Calculated properties

Q: What does PBEsol+SOC give for PtPdIr2O8 (Immm) (remark: doubtful: it includes the strain energy of another functional's geometry)?
A: The excess enthalpy over a mechanical mixture of Cmmm IrPdO4 and Cmmm IrPtO4 is -4.331 meV/atom.